Calculated properties

ordered Ge<sub>0.125</sub>Si<sub>0.875</sub> (space group No. 8), starting from the monoclinic Cm structure | DFT (LDA) (remark: doubtful: it includes the strain energy of another functional's geometry) | heat of formation: 0.01 eV/atom